Computed values

Calculations on a Nb(Ta)⁰ center (site 1 of 3) in monoclinic Ta₆Nb₅ (#12) (33-atom host supercell, Ta-rich regime) with PBEsol yield a formation energy of -0.02 eV.
Calculations on Se substituting for C (next to 4 Mo and 2 W) in WMoC2 (Imm2) (1 in 16) with r2SCAN yield a substitution energy of 2.92 eV.
Calculations on monoclinic AlGaS₂I₂ (#7) with LDA (remark: doubtful: it includes the strain energy of another functional's geometry) yield an energy of mixing from GaSI and AlSI in the Pmn21 structure of 1.659 meV/atom.
Calculations on a Na(In) center in Ni3Sn-type Ni₃In (substituted fraction x = 1/6) with PET-OMat-S (machine-learned potential) yield a substitution energy of 2.15 eV.
Calculations on a Ge(Bi) center in monoclinic Rb₂LaBiSe₄ (#10) (substituted fraction x = 1/4) with r2SCAN yield a net spin moment of the cell of 1 μB and a largest spin moment on one atom of 0.162 μB.
With r2SCAN, we obtain for an Auᵢ⁰ center in tetragonal BaAuIn₃ (#107) (25-atom host supercell) a largest shift of a host atom of 0.482 Å.
With PBEsol, we obtain for monoclinic Sr₄Li₄CuAg₃O₈ (#6) a mean electron effective mass of 0.72 electron masses.
With PBEsol, we obtain for an Yᵢ⁰ center in hexagonal YH₂Cl (#191) (32-atom cell, chemical potentials of the pure elements) a formation energy of 0.26 eV.
With PBEsol, we obtain for a Mg(Zn) center in ilmenite-type ZnTiO₃ (#148) (substituted fraction x = 1/8) a calculated widest gap near the Fermi level of 3.090 eV and a calculated gap between filled and empty levels of 3.090 eV. Experimentally, undoped ZnTiO3 (R-3) has a band gap of 3.1 eV.
With PET-OMat-S (machine-learned potential), we obtain for the (11-20) face of hexagonal TaCrAlC (#187) (7.4 Å thick layer) a surface energy of 2.47 J/m².
Calculations on Zr substituting for Hf in Hf2V2C3 (C2/m) (1 in 10) with HSE06 yield a density of states within about 0.4 eV of the Fermi level of 0.288 states/eV per atom.
Calculations on the (100) face of tetragonal SrCd₂Ge₂ (#139) (6.7 Å thick layer) with HISS yield a calculated band gap of 0.00 eV.
Calculations on the (11-20) face of trigonal ordered Zr₀.₇₅Ti₀.₂₅As (#156) (9.3 Å thick layer) with LDA (remark: doubtful: it includes the strain energy of another functional's geometry) yield a surface energy of 1.72 J/m².
With PBEsol, we obtain for Sb substituting for Si (next to 4 Mo, 3 Si and 3 Ti) in Ti4Mo2Si5 (C2/c) (1 in 20) a density of states within about 0.4 eV of the Fermi level of 0.526 states/eV per atom.
Calculations on tetragonal Ba₃PbO₄ (#99) with HSE06+D3 yield a calculated band gap of 3.13 eV.
Calculations on TiCo7Ni (Imm2) with SevenNet-0 (machine-learned potential) yield a transverse speed of sound in a polycrystal of 2.734 km/s and an elastic Debye temperature of 407.6 K.
With HISS, we obtain for the (110) face of tetragonal Zr₄FeGa (#124) (4.6 Å thick layer) (remark: doubtful: it includes the strain energy of another functional's geometry) a surface energy of 1.84 J/m².
With r2SCAN, we obtain for a Pd(Si) center in A15 V₃Si (#223) (substituted fraction x = 1/8) a density of states within about 0.4 eV of the Fermi level of 1.069 states/eV per atom.
Calculations on tetragonal ZnCuS₂ (#115) with PET-OMAD-S (machine-learned potential) yield a shear modulus (Hill average) of 17.51 GPa, a Young's modulus (Hill average) of 49.01 GPa, a Poisson's ratio (Hill average) of 0.399, a longitudinal speed of sound in a polycrystal of 4.848 km/s, a transverse speed of sound in a polycrystal of 1.984 km/s and an elastic Debye temperature of 255.1 K.
With r2SCAN, we obtain for the (10-10) face of rhombohedral Ta₆Nb (#148) (10.6 Å thick layer) a density of states within about 0.2 eV of the Fermi level of 1.189 states/eV per atom.
With r2SCAN, we obtain for tetragonal VNbO₄ (#119) (remark: doubtful: the average over energy may be far from the value at the Fermi level itself, and can even change the other way) a density of states within about 0.4 eV of the Fermi level of 0.380 states/eV per atom.
Calculations on the (10-10) face of hexagonal Zr₃Rh₂AuAl₃ (#189) (6.3 Å thick layer) with HSE06 yield a density of states within about 0.2 eV of the Fermi level of 0.542 states/eV per atom.
Calculations on a Hf(Ca) center in orthorhombic Ca₂Rh₃CuSb₄ (#21) (substituted fraction x = 1/6) with PBEsol yield a density of states within about 0.4 eV of the Fermi level of 0.531 states/eV per atom.
With BEEF-vdW, we obtain for rhombohedral Ag₂RuBr₆ (#148) (remark: without LO-TO splitting) a highest zone-center phonon frequency of 211 cm⁻¹.
With r2SCAN, we obtain for the (10-10) surface of MgPdF6 (R-3) (5.8 Å film) a work function of 9.68 eV.
Calculations on a Pb(Mo) center in cubic MoFe₄Pt (#216) (substituted fraction x = 1/4) with r2SCAN (remark: doubtful) yield a substitution energy of 1.19 eV.
Calculations on Te substituting for Se in Pd5InSe (P4/mmm) (1 in 4) with PET-OMat-S (machine-learned potential) yield a substitution energy of -0.26 eV.
With SevenNet-0 (machine-learned potential), we obtain for tetragonal Ta₂TiNb₁₂ (#87) a shear modulus (Hill average) of 7.50 GPa, a Young's modulus (Hill average) of 22.19 GPa, an elastic constant C11 of 189.8 GPa, an elastic constant C12 of 169.5 GPa, an elastic constant C13 of 154.8 GPa and an elastic constant C33 of 205.3 GPa.
Calculations on monoclinic Ba₂Zr₃O₈ (#12) with r2SCAN yield a shear modulus (Hill average) of 40.78 GPa, a Young's modulus (Hill average) of 108.7 GPa, a Poisson's ratio (Hill average) of 0.333, a longitudinal speed of sound in a polycrystal of 5.607 km/s, a transverse speed of sound in a polycrystal of 2.805 km/s and an elastic Debye temperature of 366.7 K.
Calculations on a Lu(Ta) center (6-fold site) in ε-TaN (#189) (substituted fraction x = 1/18) with HSE06 yield a substitution energy of -0.29 eV.
Calculations on monoclinic SmS₂ (#14) with PBEsol yield a density of 5.873 g/cm³, a mean distance to the nearest neighbour of 2.554 Å, a lattice constant a of 7.977 Å, a lattice constant b of 3.924 Å, a lattice constant c of 7.750 Å and a β of the conventional cell of 90.16 °. Experimentally, SmS2 (cubic) has a density of 5.66 g/cm³.
With PBEsol, we obtain for tetragonal Ta₄PdIr₁₁ (#123) (middle impurity pair) a density of states within about 0.4 eV of the Fermi level of 0.397 states/eV per atom.